At the PET-OMat-S (machine-learned potential) level, Cd4SnS3Te2 (I4mm) shows a heat of formation of -0.35 eV/atom.